{"formula": "orthorhombic SrPrCuSe3", "sg": "Pnma", "xc": "HSE06", "remark": "4f levels left out", "theoretical bandgap [eV]": 1.79}
{"formula": "cubic ordered Hg0.125Cd0.875Te", "sg": "F-43m", "xc": "HSE06", "theoretical bandgap [eV]": 1.28}
{"formula": "tetragonal PrY3Zn2", "sg": "P4/mmm", "xc": "r2SCAN", "volumetric mass density [g/cm³]": 5.57, "E_hull (compound itself excluded from the hull) [meV/atom]": 14, "DOS at E_F [per eV per atom]": 0.83}
{"formula": "Li4Sr3Ge2N6", "sg": "C2/m", "xc": "r²SCANh", "optical permittivity ε_opt": 4.77, "min. optical phonon freq. (Γ point) [1/cm]": 50, "maximum phonon frequency ω_max at Γ (with NAC) [1/cm]": 801}
{"formula": "monoclinic lithium sulphate", "xc": "r²SCAN+rVV10", "highest principal lattice thermal conductivity (LTC) at room temperature from an r2SCAN phonon BTE calculation [W m-1 K-1]": 3.45}
{"formula": "tetragonal Ti3Cu4Al2", "sg": "I4/mmm", "xc": "r2SCAN", "bulk modulus [GPa]": 138}
{"formula": "AgAl3As2Te2", "sg": "P-4m2", "xc": "r2SCAN", "phononic thermal conductivity κ_ph parallel to the crystallographic a axis at room temperature from the BTE at the r2SCAN level [W m-1 K-1]": 3.56, "lattice thermal conductivity along the b axis at room temperature (BTE, r2SCAN) [W m-1 K-1]": 3.56, "phonon thermal conductivity along the c axis at room temperature from r2SCAN Boltzmann transport calculations [W m-1 K-1]": 1.19, "κ-weighted median phonon MFP (r2SCAN, BTE, 300 K) [nm]": 14.7, "κ_L (avg., isotopically pure, 300 K, r2SCAN-BTE) [W m-1 K-1]": 2.79, "four-phonon scattering fraction for heat-carrying modes at room temperature from the Boltzmann transport equation with r2SCAN [%]": 22.7}
{"formula": "magnesiochromite (magnesium chromite)", "xc": "Boltzmann equation in r²SCAN+U", "proportion of κ_lat due to intermode phonon tunnelling at room temperature (Boltzmann transport, r²SCAN+U) [%]": 1.00, "r2SCAN+U BTE mode-averaged phonon linewidth normalized by frequency at room temperature [%]": 0.40}
{"formula": "monoclinic Mg3Se2S", "sg": "Cc", "xc": "r2SCAN", "volumetric mass density [g/cm³]": 2.92, "E_hull (compound itself excluded from the hull) [meV/atom]": 17, "cohesive energy per atom [eV per atom]": 3.71}
{"formula": "selenospinel CuRh2Se4", "xc": "r2SCAN", "RMS Fermi velocity v_F,rms [10⁵ m/s]": 1.85, "ħω_p,a [eV]": 1.91, "ω_p,b [eV]": 1.91, "plasma frequency along the c axis [eV]": 1.91}
{"formula": "monoclinic Ta3Ni7 (102) surface", "sg": "C2/m", "case": "NSP calculation", "xc": "r²SCAN+rVV10", "surface energy γ [J/m²]": 3.20}
{"formula": "Zr3PdC", "sg": "Cmcm", "xc": "HSE06", "theoretical bandgap [eV]": 0.00}